First-principles data

r2SCAN predicts that interstitial F at the (111) twin boundary in MnP-type NiSi (most stable interstitial site, one solute atom per 1.14 nm²) (remark: not checked against measurements) has a segregation energy from an interstitial site in bulk NiSi (negative if bound) of -1.56 eV.